Computed values

According to DFT-PBEsol, Al–vacancy pair on the Ti sublattice in Al3Ti (I4/mmm) (TiAl3 prototype, Pearson symbol tI8) (remark: the same calculation in r2SCAN missed its lab check on diffusion in compounds) has an effective E_f of the defect in stoichiometric material at 300 °C of 2.64 eV.

According to RPBE, the surface vacancy V_Ni on L1_2-structured Ni3Si(111) with a mixed Ni–Si top layer (unreconstructed) (remark: not checked against measurements; uses lower magnetic states in which it wasn't relaxed) has an E_f,eff (300 °C, stoichiometric bulk reference) of 0.75 eV.

According to DFT-PBEsol, interstitial W in Al5W (P6322) (remark: not checked against measurements; its lowest form is W on Al's site plus Al interstitial; may depend on the cell's size) has an effective E_f of the defect in stoichiometric material at 300 °C of 5.80 eV and an Eb for W on Al's site and Al interstitial (positive = bound) of 0.23 eV.

According to DFT (r2SCAN), V_Pd in PdSi (Pnma) (remark: this method missed its lab check on diffusion in compounds) has an effective E_f of the defect in stoichiometric material at 300 °C of 0.81 eV.

According to DFT (r2SCAN), Al_i in CuAl (C2/m) (beta = 125°) (remark: not checked against measurements; its lowest form is Al on Cu's site plus Cu interstitial) has an effective E_f of the defect in stoichiometric material at 300 °C of 0.89 eV and an Eb for Al on Cu's site and Cu interstitial (positive = bound) of 0.10 eV.

At the DFT-PBEsol level, the Zr adatom on Al-terminated D023 Al3Zr(001) (bulk-truncated surface, most stable termination) (remark: not checked against measurements; its lowest form is Zr on Al's site plus Al adatom; this ideal face wouldn't be stable in equilibrium) shows an E_f,eff (300 °C, stoichiometric bulk reference) of 1.18 eV.

At the DFT-PBEsol level, the Si adatom on Ru/Si-terminated CsCl-type RuSi(110) (ideal cut) (remark: not checked against measurements) shows an E_f,eff (300 °C, stoichiometric bulk reference) of 0.35 eV.

At the DFT (r2SCAN) level, the Os adatom on OsAl(111) (CsCl-type, Al-terminated) (bulk-truncated surface, most stable termination) (remark: not checked against measurements; uses lower magnetic states in which it wasn't relaxed; this ideal face wouldn't be stable in equilibrium) shows an E_f,eff (300 °C, stoichiometric bulk reference) of -0.34 eV.

At the RPBE level, Y_i in YSi (Cmcm) (remark: not checked against measurements) shows an effective E_f of the defect in stoichiometric material at 300 °C of 6.42 eV.

At the RPBE level, the aluminum vacancy defect on the (201) surface (Al termination) of C2/m-structured Al8Mo3 (β = 101° unit cell, top atoms displaced to the lowest-energy structure found in the original surface cell) (remark: not checked against measurements; its lowest form is 3 × Al vacancy plus 2 × Al adatom; a lower form of the defect may exist; may depend on the cell's size; this form of the face wouldn't be stable in equilibrium) shows an E_f,eff (300 °C, stoichiometric bulk reference) of -0.15 eV.

At the RPBE level, an adatom of zirconium on the CuAl2-type Zr2Si(101) surface terminated by both Si and Zr atoms (bulk-truncated surface, most stable termination) (remark: not checked against measurements; uses lower magnetic states in which it wasn't relaxed; this ideal face wouldn't be stable in equilibrium) shows an E_f,eff (300 °C, stoichiometric bulk reference) of 0.64 eV.

According to RPBE, Lu on Al's site paired with one Al vacancy in Al2Lu (Fd-3m) (remark: the same calculation in r2SCAN missed its lab check on diffusion in compounds) has an effective E_f of the defect in stoichiometric material at 300 °C of 2.62 eV.